cleavage of hydrogen from surface-bound SiHF, with SiF and H both staying adsorbed, on Mo₃Si(110) terminated by silicon / harmonic transition-state theory on rev-vdW-DF2 (remark: this method missed its lab check on barriers) / decadic logarithm of the forward rate coefficient in s⁻¹ at 200 °C 10.3 / decadic logarithm of the forward rate coefficient in s⁻¹ at 300 °C 10.9 / decadic logarithm of the forward rate coefficient in s⁻¹ at 400 °C 11.3
the reaction AlH(CH3)2* → AlH(CH3)* + CH3* on Al-terminated RuAl(100) precovered with 22.3 Ru per nm², 1.07 nm² cell / harmonic transition-state theory on optB88-vdW//rev-vdW-DF2 (remark: the same calculation in rev-vdW-DF2 missed its lab check on clean surfaces' barriers; a bond is so stretched that an adsorbate may be little more than its pieces; the program warned about an electronic state; an adsorbed state may be short-lived; it may split as it lands; the barrier may be far too high, as the path may not begin at the reactant's lowest pose; the layer is metastable; may be too fast, as any rise to the separated fragments isn't counted; further bonds break past the saddle) / decadic logarithm of the forward rate coefficient in s⁻¹ at 200 °C 9.9 / decadic logarithm of the forward rate coefficient in s⁻¹ at 300 °C 10.4 / decadic logarithm of the forward rate coefficient in s⁻¹ at 400 °C 10.8
elementary step NH₂* + * → NH* + H* on θ-CuAl₂(001) with Al termination / harmonic transition-state theory on optB88-vdW//rev-vdW-DF2 (remark: the same calculation in rev-vdW-DF2 missed its lab check on barriers) / decadic logarithm of the forward rate coefficient in s⁻¹ at 200 °C 2.8 / decadic logarithm of the forward rate coefficient in s⁻¹ at 300 °C 4.6 / decadic logarithm of the forward rate coefficient in s⁻¹ at 400 °C 6.0 / log10 of the reverse rate constant in s⁻¹ at 300 °C, per site at unit coverages 0.6
the reaction Al(iPr-amd)Cl2* → AlCl2* + iPr-amd* on Al/Co-terminated CoAl(110), iPr-amd: N,N'-diisopropylacetamidinate / harmonic transition-state theory on rev-vdW-DF2 (remark: this method missed its lab check on barriers; the program warned about an electronic state) / decadic logarithm of the forward rate coefficient in s⁻¹ at 200 °C 11.8 / decadic logarithm of the forward rate coefficient in s⁻¹ at 300 °C 12.0 / decadic logarithm of the forward rate coefficient in s⁻¹ at 400 °C 12.1
the reaction SiCl2* → SiCl* + Cl* on Rh(211) / harmonic transition-state theory on r2SCAN+rVV10//rev-vdW-DF2 (remark: the same calculation in rev-vdW-DF2 missed its lab check on barriers; the slab's lower magnetic state isn't used) / decadic logarithm of the forward rate coefficient in s⁻¹ at 200 °C 12.1 / decadic logarithm of the forward rate coefficient in s⁻¹ at 300 °C 12.2 / decadic logarithm of the forward rate coefficient in s⁻¹ at 400 °C 12.2 / log10 of the reverse rate constant in s⁻¹ at 300 °C, per site at unit coverages 0.5 / log10 of the reaction probability per incident gas molecule at 300 °C 0.0
decomposition of adsorbed Ta(CH₃)₂Cl₂ to adsorbed Ta(CH₃)₂Cl and adsorbed Cl on the nitrogen-terminated (101̄1) face of ε-TaN / harmonic transition-state theory on RPBE//rev-vdW-DF2 / decadic logarithm of the forward rate coefficient in s⁻¹ at 200 °C 13.0 / decadic logarithm of the forward rate coefficient in s⁻¹ at 300 °C 13.1 / decadic logarithm of the forward rate coefficient in s⁻¹ at 400 °C 13.1 / log10 of the reverse rate constant in s⁻¹ at 300 °C, per site at unit coverages 4.1
surface reaction SiH₂I* → SiH₂* + I* on the Si-terminated MnP-type RhSi(011) surface (axes b < a < c) / harmonic transition-state theory on r2SCAN+rVV10//rev-vdW-DF2 (remark: the same calculation in rev-vdW-DF2 missed its lab check on barriers) / decadic logarithm of the forward rate coefficient in s⁻¹ at 200 °C 11.4 / decadic logarithm of the forward rate coefficient in s⁻¹ at 300 °C 11.7 / decadic logarithm of the forward rate coefficient in s⁻¹ at 400 °C 11.8 / log10 of the reverse rate constant in s⁻¹ at 300 °C, per site at unit coverages 11.1
the reaction CH2N* → HCN* + H* on Mo(321) / harmonic transition-state theory on optB88-vdW//rev-vdW-DF2 (remark: the same calculation in rev-vdW-DF2 missed its lab check on barriers) / decadic logarithm of the forward rate coefficient in s⁻¹ at 200 °C 7.1 / decadic logarithm of the forward rate coefficient in s⁻¹ at 300 °C 8.2 / decadic logarithm of the forward rate coefficient in s⁻¹ at 400 °C 9.0 / log10 of the reverse rate constant in s⁻¹ at 300 °C, per site at unit coverages 3.6
reaction B2* → 2 B* on Al-terminated γ-TiAl(110) / harmonic transition-state theory on rev-vdW-DF2 (remark: this method missed its lab check on barriers; the saddle has no imaginary mode on a rigid slab; the barrier may be too low, as DFT didn't follow the whole path) / decadic logarithm of the forward rate coefficient in s⁻¹ at 200 °C -3.1 / decadic logarithm of the forward rate coefficient in s⁻¹ at 300 °C -0.3 / decadic logarithm of the forward rate coefficient in s⁻¹ at 400 °C 1.7 / log10 of the reverse rate constant in s⁻¹ at 300 °C, per site at unit coverages 7.4
Ti(NH₂)Br₃* dissociation into TiBr₃* and NH₂* on the N/Ti-terminated TiN(100) surface / harmonic transition-state theory on rev-vdW-DF2 (remark: this method missed its lab check on barriers) / decadic logarithm of the forward rate coefficient in s⁻¹ at 200 °C -4.4 / decadic logarithm of the forward rate coefficient in s⁻¹ at 300 °C -1.2 / decadic logarithm of the forward rate coefficient in s⁻¹ at 400 °C 1.0 / log10 of the reverse rate constant in s⁻¹ at 300 °C, per site at unit coverages 11.0
dissociation of adsorbed CH₃N(CH₃)CH₂C(CH₂)O into adsorbed CH₃N(CH₃)CHC(CH₂)O and H on Cu(111) / harmonic transition-state theory on RPBE//rev-vdW-DF2 / decadic logarithm of the forward rate coefficient in s⁻¹ at 200 °C 9.0 / decadic logarithm of the forward rate coefficient in s⁻¹ at 300 °C 10.0 / decadic logarithm of the forward rate coefficient in s⁻¹ at 400 °C 10.7 / log10 of the reverse rate constant in s⁻¹ at 300 °C, per site at unit coverages 10.4
the reaction MoOBr4* → MoOBr3* + Br* on Si-terminated hexagonal MoSi2(10-11) / harmonic transition-state theory on rev-vdW-DF2 (remark: this method missed its lab check on barriers; the surface itself rearranges) / decadic logarithm of the forward rate coefficient in s⁻¹ at 200 °C 11.9 / decadic logarithm of the forward rate coefficient in s⁻¹ at 300 °C 12.0 / decadic logarithm of the forward rate coefficient in s⁻¹ at 400 °C 12.1 / log10 of the reverse rate constant in s⁻¹ at 300 °C, per site at unit coverages 2.2 / log10 of the reaction probability per incident gas molecule at 300 °C 0.0
SiCl₄* → SiCl₃* + Cl* step on the Si-terminated PtSi(011) slab (axes b < a < c) / harmonic transition-state theory on RPBE//rev-vdW-DF2 (remark: the reactant is unbound in this method, so this means little) / decadic logarithm of the forward rate coefficient in s⁻¹ at 200 °C 4.0 / decadic logarithm of the forward rate coefficient in s⁻¹ at 300 °C 5.5 / decadic logarithm of the forward rate coefficient in s⁻¹ at 400 °C 6.5
CCCC(ads) → CCC(ads) + C(ads) on Ir(211) / harmonic transition-state theory on optB88-vdW//rev-vdW-DF2 (remark: the same calculation in rev-vdW-DF2 missed its lab check on barriers) / decadic logarithm of the forward rate coefficient in s⁻¹ at 200 °C 1.1 / decadic logarithm of the forward rate coefficient in s⁻¹ at 300 °C 3.2 / decadic logarithm of the forward rate coefficient in s⁻¹ at 400 °C 4.6 / log10 of the reverse rate constant in s⁻¹ at 300 °C, per site at unit coverages 0.6
reaction N(CH₃)₂* + O* → CH₃NCH₂* + OH* on the W(110) surface / harmonic transition-state theory on rev-vdW-DF2 (remark: this method missed its lab check on barriers) / log₁₀(k_1/s⁻¹), forward step, per site with θ = 1 for each adsorbed reactant, T = 200 °C -0.4 / log₁₀(k_1/s⁻¹), forward step, per site with θ = 1 for each adsorbed reactant, T = 300 °C 1.8 / log₁₀(k_1/s⁻¹), forward step, per site with θ = 1 for each adsorbed reactant, T = 400 °C 3.4 / log10 of the reverse rate constant in s⁻¹ at 300 °C, per site at unit coverages 4.8
dissociation of adsorbed CH₃N(CH₂)CH₂CHN(CH₃)CH₃ into adsorbed CH₃N(CH₂)CH₂CHN(CH₂)CH₃ and H on the Co/Si-terminated CoSi(100) surface / harmonic transition-state theory on RPBE//rev-vdW-DF2 / decadic logarithm of the forward rate coefficient in s⁻¹ at 200 °C 7.1 / decadic logarithm of the forward rate coefficient in s⁻¹ at 300 °C 8.2 / decadic logarithm of the forward rate coefficient in s⁻¹ at 400 °C 9.0 / log10 of the reverse rate constant in s⁻¹ at 300 °C, per site at unit coverages 11.8
surface reaction Co(CH₂CHCH)(CO)₃_ads → Co(CO)₃_ads + CH₂CHCH_ads over Co(0001) / harmonic transition-state theory on optB88-vdW//rev-vdW-DF2 (remark: the same calculation in rev-vdW-DF2 missed its lab check on barriers; the saddle is mainly another motion than the bond's breaking) / decadic logarithm of the forward rate coefficient in s⁻¹ at 200 °C 10.9 / decadic logarithm of the forward rate coefficient in s⁻¹ at 300 °C 11.4 / decadic logarithm of the forward rate coefficient in s⁻¹ at 400 °C 11.7
CHCHCHCHCH* dissociation into CHCHCH* and C₂H₂* on the Ni/Si-terminated NiSi(111) surface / harmonic transition-state theory on r2SCAN+rVV10//rev-vdW-DF2 (remark: the same calculation in rev-vdW-DF2 missed its lab check on barriers) / decadic logarithm of the forward rate coefficient in s⁻¹ at 200 °C 3.9 / decadic logarithm of the forward rate coefficient in s⁻¹ at 300 °C 5.5 / decadic logarithm of the forward rate coefficient in s⁻¹ at 400 °C 6.7 / log10 of the reverse rate constant in s⁻¹ at 300 °C, per site at unit coverages -1.7
*SiBrCH₃ → *CH₃ + *SiBr on the Si-terminated (112) facet of tetragonal-phase WSi₂ / harmonic transition-state theory on optB88-vdW//rev-vdW-DF2 (remark: the same calculation in rev-vdW-DF2 missed its lab check on barriers; a much lower path may exist) / decadic logarithm of the forward rate coefficient in s⁻¹ at 200 °C -2.4 / decadic logarithm of the forward rate coefficient in s⁻¹ at 300 °C 0.2 / decadic logarithm of the forward rate coefficient in s⁻¹ at 400 °C 2.1 / log10 of the reverse rate constant in s⁻¹ at 300 °C, per site at unit coverages -1.1
the reaction CH3O* → HCHO* + H* on Pt(111) / harmonic transition-state theory on r2SCAN+rVV10//rev-vdW-DF2 (remark: the same calculation in rev-vdW-DF2 missed its lab check on barriers) / decadic logarithm of the forward rate coefficient in s⁻¹ at 200 °C 10.7 / decadic logarithm of the forward rate coefficient in s⁻¹ at 300 °C 11.0 / decadic logarithm of the forward rate coefficient in s⁻¹ at 400 °C 11.3 / log10 of the reverse rate constant in s⁻¹ at 300 °C, per site at unit coverages 6.4
decomposition N(CH₃)₃* → CH₃N(CH₂)CH₃* + H* over Ni-terminated δ-Ni₂Si(100), indexed with b < a < c / harmonic transition-state theory on optB88-vdW//rev-vdW-DF2 (remark: the same calculation in rev-vdW-DF2 missed its lab check on barriers) / decadic logarithm of the forward rate coefficient in s⁻¹ at 200 °C 1.2 / decadic logarithm of the forward rate coefficient in s⁻¹ at 300 °C 3.2 / decadic logarithm of the forward rate coefficient in s⁻¹ at 400 °C 4.6 / log10 of the reverse rate constant in s⁻¹ at 300 °C, per site at unit coverages 7.2 / log10 of the reaction probability per incident gas molecule at 300 °C -0.6
the reaction Ru(Cp)* + O* → Ru(cyclo[CCHCHCHCH])* + OH* on Ru(10-11) / harmonic transition-state theory on r2SCAN+rVV10//rev-vdW-DF2 (remark: the same calculation in rev-vdW-DF2 missed its lab check on barriers) / log₁₀(k_1/s⁻¹), forward step, per site with θ = 1 for each adsorbed reactant, T = 200 °C -3.1 / log₁₀(k_1/s⁻¹), forward step, per site with θ = 1 for each adsorbed reactant, T = 300 °C -0.4 / log₁₀(k_1/s⁻¹), forward step, per site with θ = 1 for each adsorbed reactant, T = 400 °C 1.5 / log10 of the reverse rate constant in s⁻¹ at 300 °C, per site at unit coverages 2.8
dissociation of adsorbed CNH₂ into adsorbed NH₂ and adsorbed atomic carbon on the Si-terminated (111) surface of C54 TiSi₂ / harmonic transition-state theory on RPBE//rev-vdW-DF2 / decadic logarithm of the forward rate coefficient in s⁻¹ at 200 °C 8.1 / decadic logarithm of the forward rate coefficient in s⁻¹ at 300 °C 9.0 / decadic logarithm of the forward rate coefficient in s⁻¹ at 400 °C 9.7
the reaction HCl* + O* → OH* + Cl* on Si-terminated Mo5Si3(110) / harmonic transition-state theory on RPBE//rev-vdW-DF2 / log₁₀(k_1/s⁻¹), forward step, per site with θ = 1 for each adsorbed reactant, T = 200 °C 9.2 / log₁₀(k_1/s⁻¹), forward step, per site with θ = 1 for each adsorbed reactant, T = 300 °C 9.6 / log₁₀(k_1/s⁻¹), forward step, per site with θ = 1 for each adsorbed reactant, T = 400 °C 9.9 / log10 of the reverse rate constant in s⁻¹ at 300 °C, per site at unit coverages 3.2
reaction of surface-bound Mo(NH)I₃ with one hydrogen adatom that leaves Mo(NH)I₂ and HI adsorbed on the Mo/N-terminated (001) face of beta-phase Mo₂N / harmonic transition-state theory on rev-vdW-DF2 (remark: this method missed its lab check on barriers; the program warned about an electronic state; close to its periodic image, so may depend on the cell's size; only an estimate, as no saddle converged) / log₁₀(k_1/s⁻¹), forward step, per site with θ = 1 for each adsorbed reactant, T = 200 °C -13.4 / log₁₀(k_1/s⁻¹), forward step, per site with θ = 1 for each adsorbed reactant, T = 300 °C -8.8 / log₁₀(k_1/s⁻¹), forward step, per site with θ = 1 for each adsorbed reactant, T = 400 °C -5.5 / log10 of the reverse rate constant in s⁻¹ at 300 °C, per site at unit coverages 6.0
Al(CH₃)₂ClF* dissociation into Al(CH₃)ClF* and CH₃* on the Al/Ir-terminated IrAl(110) surface / harmonic transition-state theory on r2SCAN+rVV10//rev-vdW-DF2 (remark: the same calculation in rev-vdW-DF2 missed its lab check on barriers; the saddle has no imaginary mode on a rigid slab; the barrier may be too low, as DFT didn't follow the whole path) / decadic logarithm of the forward rate coefficient in s⁻¹ at 200 °C 13.0 / decadic logarithm of the forward rate coefficient in s⁻¹ at 300 °C 12.9 / decadic logarithm of the forward rate coefficient in s⁻¹ at 400 °C 12.9 / log10 of the reverse rate constant in s⁻¹ at 300 °C, per site at unit coverages 6.7
Al(N(CH₃)₂)3Br* → Al(N(CH₃)₂)2Br* + N(CH₃)₂* on the Al-terminated Al₃Ta(110) surface / harmonic transition-state theory on optB88-vdW//rev-vdW-DF2 (remark: the same calculation in rev-vdW-DF2 missed its lab check on barriers; the barrier may be too low, as DFT didn't follow the whole path) / decadic logarithm of the forward rate coefficient in s⁻¹ at 200 °C 9.8 / decadic logarithm of the forward rate coefficient in s⁻¹ at 300 °C 10.4 / decadic logarithm of the forward rate coefficient in s⁻¹ at 400 °C 10.7 / log10 of the reverse rate constant in s⁻¹ at 300 °C, per site at unit coverages 1.0
the reaction chain-C6* → CCCC* + C2* on Si-terminated NbSi2(10-12), chain-C6: a chain of bare carbon atoms / harmonic transition-state theory on RPBE//rev-vdW-DF2 / decadic logarithm of the forward rate coefficient in s⁻¹ at 200 °C 4.8 / decadic logarithm of the forward rate coefficient in s⁻¹ at 300 °C 6.4 / decadic logarithm of the forward rate coefficient in s⁻¹ at 400 °C 7.5 / log10 of the reverse rate constant in s⁻¹ at 300 °C, per site at unit coverages 5.0
the reaction CoH(PF3)2* → CoH(PF3)* + PF3* on Si-terminated CoSi2(111) / harmonic transition-state theory on RPBE//rev-vdW-DF2 / decadic logarithm of the forward rate coefficient in s⁻¹ at 200 °C 5.7 / decadic logarithm of the forward rate coefficient in s⁻¹ at 300 °C 6.9 / decadic logarithm of the forward rate coefficient in s⁻¹ at 400 °C 7.7 / log10 of the reverse rate constant in s⁻¹ at 300 °C, per site at unit coverages -1.8
the reaction HF* → F* + H* on Si-terminated NiSi2(111) / harmonic transition-state theory on rev-vdW-DF2 (remark: this method missed its lab check on barriers) / decadic logarithm of the forward rate coefficient in s⁻¹ at 200 °C 8.0 / decadic logarithm of the forward rate coefficient in s⁻¹ at 300 °C 8.6 / decadic logarithm of the forward rate coefficient in s⁻¹ at 400 °C 9.0 / log10 of the reverse rate constant in s⁻¹ at 300 °C, per site at unit coverages -4.3 / log10 of the reaction probability per incident gas molecule at 300 °C -3.6
reaction Zr(N(CH3)2)4* → Zr(CH3NCH2)(N(CH3)2)3* + H* on Si-terminated ZrSi2(021) (axes c < a < b) / harmonic transition-state theory on optB88-vdW//rev-vdW-DF2 (remark: the same calculation in rev-vdW-DF2 missed its lab check on barriers) / decadic logarithm of the forward rate coefficient in s⁻¹ at 200 °C 2.6 / decadic logarithm of the forward rate coefficient in s⁻¹ at 300 °C 4.3 / decadic logarithm of the forward rate coefficient in s⁻¹ at 400 °C 5.5 / log10 of the reverse rate constant in s⁻¹ at 300 °C, per site at unit coverages -2.8 / log10 of the reaction probability per incident gas molecule at 300 °C -0.1
the reaction SiHCH3* → SiCH3* + H* on Si-terminated TaSi2(10-12) / harmonic transition-state theory on RPBE//rev-vdW-DF2 (remark: the surface itself rearranges) / decadic logarithm of the forward rate coefficient in s⁻¹ at 200 °C 12.9 / decadic logarithm of the forward rate coefficient in s⁻¹ at 300 °C 12.9 / decadic logarithm of the forward rate coefficient in s⁻¹ at 400 °C 12.9